Task: estimate the DFT-HSE06 result for GaAlO3 [C2/c].
Answer: formation energy -2.56 eV/atom

Q: What does DFT-r2SCAN give for gadolinium orthoniobate [No. 141]?
A: The formation energy is -3.30 eV/atom.